We ran r2SCAN+rVV10 on AlMe2(OiPr) adsorbed on β-Si3N4(0001) with 6.0 F and 6.0 NH per nm² (0.67 intact molecules per nm²) (remark: at best metastable, as a reacted form is lower in r2SCAN+rVV10) and found that its shortest interfacial Al-F bond, adsorbate Al to substrate F is 1.98 Å, its smallest H-acceptor separation among surface-donated N-H···O hydrogen bonds is 1.91 Å, its maximum change in Al–O bond length upon adsorption is 0.039 Å and its maximum change in Al–C bond length upon adsorption is 0.016 Å.